Calculated properties

(101) surface of α-cristobalite SiO2 with a single-silanol density of 4.9 nm⁻², N atom (in C4H12NOSi; bonded to H, C and Si; accepting an H bond from O, donating an H bond to O) of the adsorbed product of the step O-SiH2(NHtBu)* + OH → O-SiH(NHtBu)(OH)* + H (earlier: SiH2(NHtBu)2 binds at O-H and loses NHtBu as tBuNH2), coverage 0.61 × 10¹⁴ cm⁻²; HSE06 ΔSCF on r2SCAN+rVV10 geometries (remark: its lab check passed, but had no case like this; the product may have lower forms); core-level N 1s binding energy (from the vacuum level of the adsorbate-free surface, calibrated to one measured line): 404.05 eV
pristine β-Si3N4(10-10), surface N atom (bonded to 3 Si; 2.0 Å below the adsorbate-free surface's top heavy atom; one of 2 alike) beside intact adsorbed acetic acid, coverage 0.76 × 10¹⁴ cm⁻²; PBEsol ΔSCF on r2SCAN+rVV10 geometries (remark: its lab check passed, but had no case like this; at best metastable, as a reacted form is lower; a bond of the surface opens); core-level N 1s binding energy (from the vacuum level of the adsorbate-free surface, calibrated to one measured line): 403.32 eV; core-level N 1s binding-energy shift (relative to the substrate's own line): -0.34 eV
a-HfO2 with OH coverage of 6.7 nm⁻², N atom (in C6H17HfN2O; bonded to 2 C and Hf; one of 2 alike) of the adsorbed product of the step O-Hf(NEtMe)3* + H2O → O-Hf(NEtMe)2(OH)* + HNEtMe (earlier: Hf(NEtMe)4 binds at O-H and loses NEtMe as HNEtMe), coverage 0.84 × 10¹⁴ cm⁻²; HSE06 ΔSCF on r2SCAN+rVV10 geometries (remark: its lab check passed, but had no case like this; one small patch, and a learned potential made the glass; the product may have lower forms); core-level N 1s binding energy (from the vacuum level of the adsorbate-free surface, calibrated to one measured line): 401.74 eV